DFT results

r2SCAN+rVV10 predicts that a (10-11)-oriented surface of Hg₃GeO₂F₆ in P-3m1 (atoms: as cut) has a depth of the valence band maximum below the vacuum level in semilocal DFT of 7.36 eV and a semilocal EA of 5.10 eV.